Simulation summary

Within PET-OMat-S (machine-learned potential), CdCo4O5 (No. 119) is found to have a lowest Γ-point phonon frequency excluding acoustic modes (imaginary reported as negative) of 59.45 cm⁻¹. Within HSE06+D3(BJ), EuN2Y (No. 187) (at 5 GPa) is found to have a magnetization M of 1.50 μ_B/atom. Within GGA-PBE, CW (No. 186) is found to have a density of states within about 0.2 eV of the Fermi energy of 0.237 states/eV per atom. Within TPSS, O6Pb2SnTi (No. 38) (+3.6% shear strain between [010] and [001]) (remark: doubtful: the cells may differ in a second way, such as a distortion that only some of them made, so their differences needn't come from the stated change) is found to have a directionally averaged hole effective mass (harmonic mean) of 0.781 m0. ilmenite-type LiNbO3 (+1.2% biaxial strain in the (0001) plane) was studied in GGA-PBEsol, where its out-of-plane strain ε_⊥ for the (0001) orientation equals -0.351 %. InN4Nb3 (No. 221) was studied in WC, where its density of states within about 0.2 eV of the Fermi energy equals 0.550 states/eV per atom. Within r²SCAN, SiGe7 (P-43m) (-1.6% biaxial strain in the (111) plane) is found to have a computed bandgap energy of 0.39 eV. Fe3Nb2Si3Ta (No. 46) was studied in GGA-PBE, where its magnetization M equals 0.00 μ_B/atom. Within DFT-LDA, NbPS6Sr (No. 149) is found to have a volume per atom of 22.1 Å^3/atom. GaHg (No. 198) (+2% uniaxial strain along [001]) was studied in DFT-LDA, where its density of states within about 0.2 eV of the Fermi energy equals 0.425 states/eV per atom. Be3C6Fe20 (No. 225) was studied in GGA-PBE, where its maximum local spin moment equals 2.030 μB. Within GGA-PBEsol, CoFe2 (No. 69) (+1.5% biaxial strain in the (010) plane) is found to have a magnetization M of 2.23 μ_B/atom. Within PBE+D3(BJ), ordered Hf0.5Zr0.5S2 (No. 164) (+4.5% biaxial strain in the (0001) plane, other dimensions held) is found to have an average nearest-neighbour interatomic distance of 2.584 Å, a shortest bond length from Zr to its first coordination sphere of 2.590 Å and a longest center-to-vertex distance in the Zr coordination polyhedron of 2.590 Å. Within GGA-PBEsol, Cu4Ni (No. 166) (+2.4% uniaxial strain along [0001]) is found to have a unit cell dimension a of 2.483 Å, a unit cell dimension c of 31.46 Å, a ρ_calc of 9.282 g/cm^3, an average nearest-neighbour interatomic distance of 2.483 Å, a shortest bond length from Ni to its first coordination sphere of 2.483 Å and a longest center-to-vertex distance in the Ni coordination polyhedron of 2.510 Å. ordered Hf0.75Ti0.25O2 (No. 65) was studied in GGA-PBE (remark: doubtful: it includes the strain energy of another functional's geometry), where its energy relative to the ordered Immm structure equals -0.801 meV/atom. Within DFT-LDA, MoPb2 (No. 180) (remark: without LO-TO splitting) is found to have a maximum zone-center phonon frequency (no LO-TO splitting) of 162 cm⁻¹.